Calculated properties

At the PBE0-D3(BJ)//ωB97X-D3(BJ) level, the gas-phase abstraction Ru(EtCp)2 + H → Ru(cyclo[C(CHCH3)CHCHCHCH])(EtCp) + H2 (remark: the same calculation in ωB97M-V missed its lab check on activation energies) shows an enthalpy of the doublet transition state relative to the separated reactants at 298 K of 8.6 kJ/mol.